- Cu4TiTe4 (P-43m), (211) surface: r2SCAN+rVV10 (remark: may be polar) surface formation energy 0.57 J/m²
- Ta₄Sr₃O₁₂ (301) surface (Im3̄): r²SCAN surface formation energy 1.27 J/m²
- ZnSr₄ (107) surface (I4/mmm): r²SCAN surface formation energy 0.47 J/m²
- Cu3SiSe4 (I-42m), (211) surface: r²SCAN surface formation energy 0.47 J/m²